{"compound": "CuInSTe", "space_group": "No. 160", "method": "DFT-r2SCAN", "density of electronic states g(E) within roughly 0.4 eV on either side of the Fermi level [states/eV per atom]": 0.247}